DFT results

Compound  Symmetry  Case  Method  Remark  Fault energy [mJ/m²]
indium arsenide  #216  antiphase boundary with (110) as its boundary plane, after sliding sideways from the ideal structure, under 3% tensile strain along the plane's normal, counting the work against that constant stress  PBEsol on r²SCAN geometries  not checked against measurements  351
silicon carbide  #216  antiphase boundary with (110) as its boundary plane, after sliding sideways from the ideal structure, with 10×10²⁰ free holes per cm³  PBEsol on r²SCAN geometries  not checked against measurements  1748
palladium  #225  (111) ESF  RPBE on r²SCAN geometries  not checked against measurements  126
gallium nitride  #216  (111) ISF  PBEsol on r²SCAN geometries  -  -44.5
aluminum nitride  #186  deformation-type intrinsic stacking fault (I2) on (0001), with 10×10²⁰ free electrons per cm³  HSE06 on r²SCAN geometries  not checked against measurements  -45.1
gallium phosphide  #216  coherent (111) twin boundary, a rotation twin, under 3% compressive strain along the plane's normal, counting the work against that constant stress  HSE06 on r²SCAN geometries  not checked against measurements  26.5
silver  #225  (111) ISF, under 2% compressive biaxial strain in the plane  LDA on r²SCAN geometries  not checked against measurements  21.8